Simulation summary

Task: estimate the GGA-PBEsol result for In2BAs3 (P3m1) (-1% [0001] uniaxial strain).
Answer: mean atomic volume 23.0 Å3/atom